DFT results

| formula | system | method | remark | F binding energy for a Fermi level at the top of the Si valence band, measured from interstitial F lying 7.0 Å into the Si (positive means bound) [eV] |
|---|---|---|---|---|
| a regular Si-Si bond with added F near the interface of SiO2 on Si(001) | 0.2 Å into the amorphous SiO2 from interface 2 | r2SCAN meta-GGA | one site in one model; not checked against measurements | 0.89 |